DFT results

Calculations on the Al-C pair (Al_Zr–C_O) in baddeleyite (ZrO₂) (charge +2, spin 1/2, on the O site with 3 Zr at a mean 2.09 Å, about C1 symmetry, nucleus: Zr with 6 O at 2.02 to 2.29 Å and 1 C at 2.63 Å, 2.63 Å from the atom with the most spin) with DD-PBE0 on HSE06 geometries yield a quadrupole coupling eQVzz/h of ⁹¹Zr of 51.7 MHz and a net spin on the atom (in its Voronoi cell) of 0.120 electrons.